According to r²SCAN, La4IrO7 in C2/m has a mean atomic volume of 15.5 Å³/atom.
At the HSE level, HfTi3Sn4O12 in No. 107 shows a mean atomic volume of 13.7 Å³/atom.
According to r2SCAN+rVV10, Sc5Bi4Se in No. 139 has a mean atomic volume of 25.5 Å³/atom.
At the r²SCAN level, Mg3Hg2Se5 in No. 5 shows a mean atomic volume of 27.5 Å³/atom.